Task: estimate the rev-vdW-DF2//r2SCAN+rVV10 result for the reaction GeH4(g) → GeH3* + H* (dissociative adsorption) at the two atoms of one dimer (bare Ge and bare Ge) on otherwise H-covered Si(001)-2×1 (2.36 nm² cell) (remark: r2SCAN+rVV10 missed its lab check on barriers).
Answer: activation barrier from the adsorbed state 0.61 eV, ΔE$_{TS}$ with reactants at infinite separation as reference 0.31 eV, backward reaction barrier 1.95 eV and E$_a$,overall (largest energy increase from any state to a later one) 0.61 eV

Task: estimate the HSE06-D3(BJ)//r2SCAN+rVV10 with a ωB97M-V cluster correction result for the etch step (*NH)(*O)2SiF + HF(g) + H2O(g) → (*NH)(*O)SiF2 + *OH + H2O(g) (HF breaking the Si-O back bond, with H2O as the proton's relay; NH in place of one of the site's O neighbours) on (101) surface of α-cristobalite SiO$_2$ with a single-silanol density of 4.9 nm⁻² (1.63 nm² supercell) (remark: r2SCAN+rVV10 missed its lab check on barriers).
Answer: energy barrier from the adsorbed reactants to the transition state 1.14 eV, saddle-point energy relative to the separated-reactant asymptote 0.01 eV and E(TS) − E(adsorbed products) 0.48 eV

Task: estimate the HSE06-D3(BJ)//r2SCAN+rVV10 with a ωB97M-V cluster correction result for the etch step (*Si)3Si(NH2) + H2O(g) → (*Si)2Si(NH2)(OH) + *SiH (H2O breaking the Si-Si back bond) on slab of Si(111) whose top-layer atoms are each capped with one H (1.15 nm² supercell) (remark: r2SCAN+rVV10 missed its lab check on barriers).
Answer: energy barrier from the adsorbed reactants to the transition state 2.02 eV, saddle-point energy relative to the separated-reactant asymptote 1.77 eV and ΔE‡_rev 1.84 eV

Q: What does rev-vdW-DF2//r2SCAN+rVV10 give for the reaction SiMe3Cl → SiC3H9* + Cl* (SiMe3Cl = chlorotrimethylsilane) on amorphous Al2O3 with 7.2 OH per nm² (1.11 nm² cell) (remark: r2SCAN+rVV10 missed its lab check on barriers; one patch of a glass that a learned potential made; the slab has a lower form)?
A: The E$_a$ from the adsorbed state is 0.78 eV and the ΔE‡ relative to the separated reactants is 0.12 eV.

Q: What does ωB97M-V//r2SCAN+rVV10 give for the reaction N-H* + AlMe2(OiPr) → N-AlMe(OiPr)* + CH4 (first ligand exchange) on β-phase Si$_3$N$_4$(0001) with surface group densities of 6.0 nm⁻² (NH$_2$) and 6.0 nm⁻² (NH) (surface cell area 1.50 nm²) (remark: r2SCAN+rVV10 missed its lab check on barriers)?
A: The activation barrier from the adsorbed state is 1.56 eV, the ΔE$_{TS}$ with reactants at infinite separation as reference is -0.26 eV and the reverse activation barrier measured from the adsorbed final state is 1.43 eV.

Q: What does r2SCAN+rVV10 give for the reaction Ru(PhEt)(Et-chd) → Ru(PhEt)* + Et-chd* (Ru(PhEt)(Et-chd) = (1-ethyl-1,4-cyclohexadiene)(ethylbenzene)ruthenium) at a full inhibitor layer of pyridine (bound by pyridine → C5H4N* + ½ H2; 4.5 per nm²) on clean (100) surface of TiN (1.78 nm² surface unit cell) (remark: not checked against measurements; a structure isn't fully relaxed; a surface atom is drawn up, over an unknown barrier; from a constrained structure, not a true saddle; its electronic state is in doubt)?
A: The E$_a$ from the adsorbed state is 6.99 eV.